DFT results

Crystal, Symmetry, Case, Method, Remark, Result
monoclinic TiNb₂Te₆, #12, -, rev-vdW-DF2, -, net spin moment 0.00 μB/atom
stannite-type CFTSe, -, (112) face, r2SCAN, may be polar, specific surface energy 0.38 J m-2